Q: What does r²SCAN give for Ge₂N (space group P2₁)?
A: The magnetic moment per atom is 0.00 μB/atom.

Q: What does r2SCAN+rVV10 give for NdPd3H4 (space group P4mm) (remark: 4f moments left out)?
A: The magnetic moment per atom is 0.00 μB/atom.